Simulation summary

We ran r²SCAN+rVV10 on the band of the bend of OH bonded to Si (mixed with the Si-O stretch of OH bonded to Si; one mode per cell) at the reacting site before the step O-MoCl4* + SiH4 → O-MoHCl3* + SiH3Cl (earlier: MoCl5 binds at O-H and loses Cl as HCl) on (101) surface of α-cristobalite SiO2 with 4.9 Q³ silanols/nm² (cell area 1.6 nm²) (remark: such values missed their lab check in r2SCAN+rVV10) and found that its harmonic wavenumber is 897 cm-1.